Computed values

Calculations on the (0 2 -1) face of triclinic Mn3Fe9Rh intermetallic (P1) with r²SCAN yield a surface energy per unit area of 2.34 J/m2.